## Li2Ag2SO (Immm)
DFT (PBEsol) results
remark: doubtful: it includes the strain energy of another functional's geometry
excess enthalpy over a mechanical mixture of I4/mmm LiAgO and I4/mmm LiAgS: 16.67 meV per atom